Simulation summary

- trigonal ordered K₀.₅Li₀.₅S [P3m1, trigonal]: PBEsol mean electron effective mass 0.62 m_e
- CdMg3O4 [Cm]: PBEsol mean electron effective mass 0.29 m_e
- tetragonal ordered Hf₀.₂₅Zr₀.₇₅S₂ [I4̄2m, tetragonal]: r2SCAN mean electron effective mass 0.33 m_e
- orthorhombic Si₂GeO₆ [C222, orthorhombic], (010) in-plane biaxial strain of -2%: PBEsol mean electron effective mass 0.55 m_e